{"compound": "Cs4CaF5", "space_group": "I4/m", "method": "r2SCAN+SOC", "formation enthalpy [eV atom⁻¹]": -2.98}
{"compound": "SrCaTi2O6", "space_group": "I-42m", "method": "GGA-PBEsol", "formation enthalpy [eV atom⁻¹]": -3.22}
{"compound": "RbGeSbBr6", "space_group": "P312, trigonal", "method": "HSE", "remark": "doubtful: it includes the strain energy of another functional's geometry", "formation enthalpy [eV atom⁻¹]": -0.96}
{"compound": "Ga4Se3S", "space_group": "Pmc2_1, orthorhombic", "system": "2D slab, 1 monolayer", "method": "rVV10", "formation enthalpy [eV atom⁻¹]": -0.54}
{"compound": "Mg4In5Ga", "space_group": "P4/mmm, tetragonal", "method": "GGA-PBEsol", "formation enthalpy [eV atom⁻¹]": -0.09}
{"compound": "Mg4SnTeSe4", "space_group": "Cm, monoclinic", "method": "vdW-DF2", "remark": "doubtful: it includes the strain energy of another functional's geometry", "formation enthalpy [eV atom⁻¹]": -1.08}
{"compound": "CaNi4Si2", "space_group": "P4_2/mnm, tetragonal", "method": "GGA-PBEsol", "formation enthalpy [eV atom⁻¹]": -0.58}
{"compound": "NiTeS2", "space_group": "R-3m, rhombohedral", "method": "LDA", "remark": "doubtful: it includes the strain energy of another functional's geometry", "formation enthalpy [eV atom⁻¹]": -0.29}
{"compound": "CdSb2", "space_group": "P-3m1, trigonal", "method": "PET-MAD-S 1.6 (machine-learned potential)", "formation enthalpy [eV atom⁻¹]": 0.04}
{"compound": "BaZn2Sb2", "space_group": "P-3m1, trigonal", "method": "r2SCAN+D3(BJ)-ATM", "formation enthalpy [eV atom⁻¹]": -0.62}
{"compound": "InGa2B2P5", "space_group": "R3m, rhombohedral", "method": "GGA-PBEsol", "formation enthalpy [eV atom⁻¹]": -0.06}
{"compound": "Ag5BiTe6", "space_group": "C2/m", "method": "GGA-PBEsol", "formation enthalpy [eV atom⁻¹]": -0.04}
{"compound": "CuSnSb", "space_group": "F-43m, cubic", "method": "r2SCAN+SOC", "formation enthalpy [eV atom⁻¹]": 0.12}
{"compound": "zirconium(IV) molybdate", "space_group": "C2/m, monoclinic", "method": "GGA-PBEsol", "formation enthalpy [eV atom⁻¹]": -2.43}
{"compound": "CaMg2P2O8", "space_group": "P-3, trigonal", "method": "MACE-MPA-0 (machine-learned potential)", "formation enthalpy [eV atom⁻¹]": -2.88}
{"compound": "Sr2WO5", "space_group": "C2, monoclinic", "method": "GGA-PBEsol", "formation enthalpy [eV atom⁻¹]": -2.74}
{"compound": "BaAl2Se4", "space_group": "Cccm, orthorhombic", "method": "r2SCAN+D3(BJ)", "formation enthalpy [eV atom⁻¹]": -1.52}
{"compound": "Cd5S2Se2Te", "space_group": "Cm", "method": "r2SCAN+SOC", "remark": "doubtful: it includes the strain energy of another functional's geometry", "formation enthalpy [eV atom⁻¹]": -0.73}
{"compound": "PtAg3", "space_group": "Pm-3m, cubic", "method": "r²SCAN", "formation enthalpy [eV atom⁻¹]": -0.02}
{"compound": "Be2Zn3SSe4", "space_group": "I-4m2, tetragonal", "method": "GGA-PBEsol", "formation enthalpy [eV atom⁻¹]": -0.73}
{"compound": "HfTiN2", "space_group": "P-3m1, trigonal", "method": "GGA-PBEsol", "formation enthalpy [eV atom⁻¹]": -1.92}
{"compound": "LaNiCuGa", "space_group": "R3m", "method": "PET-OMat-S (machine-learned potential)", "formation enthalpy [eV atom⁻¹]": -0.43}
{"compound": "Cs2Al2P2S", "space_group": "C2/m, monoclinic", "method": "GGA-PBEsol", "formation enthalpy [eV atom⁻¹]": -0.82}
{"compound": "CaGaI3", "space_group": "C2/m, monoclinic", "method": "r²SCAN", "formation enthalpy [eV atom⁻¹]": -1.36}
{"compound": "SnPbO3", "space_group": "R-3, rhombohedral", "method": "rVV10", "remark": "doubtful: it relaxed to a cell whose proportions differ from the given one's by over 8%", "formation enthalpy [eV atom⁻¹]": -1.57}
{"compound": "Ca4PdIn", "space_group": "C2/c, monoclinic", "method": "r2SCAN+rVV10", "remark": "doubtful: it includes the strain energy of another functional's geometry", "formation enthalpy [eV atom⁻¹]": -0.46}
{"compound": "Hf2ZrTiSe8", "space_group": "C2/m, monoclinic", "system": "2D slab, 1 monolayer", "method": "rVV10", "formation enthalpy [eV atom⁻¹]": -1.12}
{"compound": "TiNi2Cu", "space_group": "Pmmn", "method": "LDA", "remark": "doubtful: it includes the strain energy of another functional's geometry", "formation enthalpy [eV atom⁻¹]": -0.36}
{"compound": "Hf3Fe2In", "space_group": "P4/mmm, tetragonal", "method": "GGA-PBEsol", "formation enthalpy [eV atom⁻¹]": -0.29}
{"compound": "Hf2Au2In", "space_group": "P4_2/mnm, tetragonal", "method": "MACE-MPA-0 (machine-learned potential)", "formation enthalpy [eV atom⁻¹]": -0.45}
{"compound": "TiSiSb", "space_group": "P4/nmm, tetragonal", "method": "PET-OMAD-S (machine-learned potential)", "formation enthalpy [eV atom⁻¹]": -0.57}
{"compound": "VPtSSe3", "space_group": "Cm, monoclinic", "method": "rVV10", "formation enthalpy [eV atom⁻¹]": -0.50}